{"formula": "Hf2ZrIrN", "sg": "Cmcm", "case": "Pb substituting for Ir, 1 in 6", "xc": "r2SCAN+SOC", "ΔE_sub [eV]": 2.6}
{"formula": "A15 Nb₃Rh", "case": "Rh-site Au, 25% Au", "xc": "PBEsol", "electronic density of states near the Fermi level (within about 0.4 eV) [states/eV per atom]": 0.998}
{"formula": "AgCu₆(010) slab", "sg": "Immm", "case": "3.5 Å film", "xc": "PBEsol", "surface energy per unit area [J/m^2]": 1.7}
{"formula": "Ca₂MoN₃(100) slab", "sg": "P1̄", "case": "9.8 Å film", "xc": "r2SCAN+D3(BJ)", "E_vac − E_VBM [eV]": 2.7}
{"formula": "TaW₃(010) slab", "sg": "Immm", "case": "9.0 Å film", "xc": "r2SCAN+rVV10", "calculated energy band gap [eV]": 0.0}
{"formula": "ordered In₀.₂₅Ga₀.₇₅Sb", "sg": "P3m1", "xc": "HSE06", "calculated largest E_g near the Fermi energy [eV]": 0.279, "calculated E_gap (HOMO-LUMO) [eV]": 0.279, "measured": "In0.25Ga0.75Sb (alloy, F-43m): band gap = 0.5 eV (polycrystal, 300 K, electrical and optical)"}
{"formula": "Hf₃Si₂", "case": "slab model of the (101) surface, about 8 Å thick, with Ta for the outermost Hf", "xc": "PBEsol", "electron work function [eV]": 4.1}
{"formula": "RhIr₂Te₆(100) slab", "sg": "C2/m", "case": "10.0 Å film", "xc": "LDA", "electronic density of states near the Fermi level (within about 0.2 eV) [states/eV per atom]": 0.492}
{"formula": "Y₆Ge₂SbSe₃", "sg": "P1̄", "xc": "HISS", "electronic density of states near the Fermi level (within about 0.4 eV) [states/eV per atom]": 0.166}
{"formula": "Zr₂Mo₃Si₄(010) slab", "sg": "P2₁/c", "case": "13.4 Å film", "xc": "r2SCAN", "electron work function [eV]": 3.7}
{"formula": "K2RuCl4Br2", "sg": "I4/mmm", "xc": "vdW-DF-C09", "net magnetic moment μ [μ_B/atom]": 0.2}
{"formula": "Zr₂TaSi₂(100) slab", "sg": "P4/mbm", "case": "17.1 Å film", "xc": "r2SCAN+SOC", "electron work function [eV]": 3.7}
{"formula": "hexagonal MnCoGe", "sg": "P6₃/mmc", "case": "Mn-site Bi, 1 in 12", "xc": "r2SCAN", "ΔE_sub [eV]": 3.9}
{"formula": "La₃IrPd₂Sn₃(101̄0) slab", "sg": "P6̄2m", "case": "6.5 Å film", "xc": "r2SCAN", "electronic density of states near the Fermi level (within about 0.2 eV) [states/eV per atom]": 0.501}
{"formula": "Y₆C₂PS₃", "sg": "C2/m", "xc": "TM", "calculated energy band gap [eV]": 0.0}
{"formula": "D022 NbAl₃", "case": "Al-site Co (site 2 of 2), 1 in 27", "xc": "r2SCAN+rVV10", "remark": "doubtful", "total spin magnetic moment of the cell [μB]": 2.424}
{"formula": "Sc₄AsSe₄(110) slab", "sg": "I4/m", "case": "6.0 Å film", "xc": "PBEsol", "surface energy per unit area [J/m^2]": 1.0}
{"formula": "WB₂(112̄0) slab", "sg": "R3̄m", "case": "4.5 Å film", "xc": "PBEsol", "electron work function [eV]": 5.0}
{"formula": "HfTiV₂Ge₂", "sg": "I4mm", "case": "vanadium-site Ta, 1 in 10", "xc": "HSE06", "electronic density of states near the Fermi level (within about 0.4 eV) [states/eV per atom]": 0.406}
{"formula": "Rb₅Au₃O₂(100) slab", "sg": "Pbam", "case": "14.6 Å film", "xc": "PBEsol", "E_vac − E_VBM [eV]": 2.7}
{"formula": "WRh3", "sg": "P63/mmc", "case": "Ca substituting for Rh, 1 in 18", "xc": "HSE12", "electronic density of states near the Fermi level (within about 0.4 eV) [states/eV per atom]": 0.402}
{"formula": "Sc7WSi16", "sg": "Cc", "case": "far pair", "xc": "BEEF-vdW", "electronic density of states near the Fermi level (within about 0.4 eV) [states/eV per atom]": 0.322}
{"formula": "ScCo₂ZnGe₂", "sg": "P3̄m1", "xc": "r2SCAN+rVV10", "electronic density of states near the Fermi level (within about 0.4 eV) [states/eV per atom]": 0.611}
{"formula": "HfMoAs", "sg": "P31m", "case": "As-site Ge (9-fold site), 1 in 9", "xc": "r2SCAN", "lattice parameter a [Å]": 7.094, "c [Å]": 3.474, "average of the 9 shortest interatomic distances from the doping site [Å]": 2.746, "relative change in mean atomic volume [%]": 0.171}
{"formula": "CaZnSn", "case": "(001) film, about 8 Å thick (on the ordered crystal's own axes), with La for the outermost Ca", "xc": "r2SCAN", "electronic density of states near the Fermi level (within about 0.2 eV) [states/eV per atom]": 0.244}
{"formula": "HgZn3Se4", "sg": "P3m1", "case": "Ag substituting for Hg, 1 in 4", "xc": "r2SCANh", "remark": "doubtful", "calculated largest E_g near the Fermi energy [eV]": 1.058, "total spin magnetic moment of the cell [μB]": 0.000, "largest on-site spin moment [μB]": 0.000}
{"formula": "AlB2-type MgB₂(101̄1) slab", "sg": "P6/mmm", "case": "10.6 Å film", "xc": "optB86b-vdW", "electron work function [eV]": 3.7}
{"formula": "KTlSe₃(110) slab", "sg": "Cmc2₁", "case": "18.0 Å film", "xc": "PBEsol", "calculated minimum direct band gap [eV]": 0.661}
{"formula": "Pd2Au2Ag3", "sg": "C2/m", "case": "(001) surface, 12.5 Å film", "xc": "r2SCAN", "electronic density of states near the Fermi level (within about 0.2 eV) [states/eV per atom]": 0.261}
{"formula": "ordered Ga₂Se₁.₅Te₁.₅", "sg": "Cm", "xc": "PBEsol", "remark": "doubtful", "reciprocal of the direction-averaged inverse hole effective mass [m_0]": 0.730}
{"formula": "H₂VO₃", "sg": "C2/c", "case": "vanadium-site Ta, 25% Ta", "xc": "rVV10", "total spin magnetic moment of the cell [μB]": 4, "largest on-site spin moment [μB]": 1.052}
{"formula": "BaLa₃", "case": "slab model of the (112̄0) surface, about 11 Å thick, with Eu for the outermost Ba", "xc": "HSE12s", "calculated energy band gap [eV]": 0.0}